| crystal | symmetry | method | remark | top zone-centre optical mode [1/cm] |
|---|---|---|---|---|
| ordered Ge0.5Si0.5O2 | Cmmm, No. 65 | DFT (LDA) | without LO-TO splitting | 894 |
| Ga5NP2As2 | R3m, No. 160 | PET-MAD-S 1.6 (machine-learned potential) | without LO-TO splitting | 601 |